{"compound": "amorphous Fe71Hf14Co9Si6", "method": "r2SCAN", "remark": "a learned potential made the glass", "vibrational specific heat (harmonic, T = 100 K) [kJ/(kg K)]": 0.196, "vibrational specific heat (harmonic, T = 150 K) [kJ/(kg K)]": 0.259, "vibrational specific heat (harmonic, T = 200 K) [kJ/(kg K)]": 0.291, "vibrational specific heat (harmonic, T = 250 K) [kJ/(kg K)]": 0.309, "vibrational specific heat (harmonic, T = 300 K) [kJ/(kg K)]": 0.319, "vibrational specific heat (harmonic, T = 400 K) [kJ/(kg K)]": 0.331}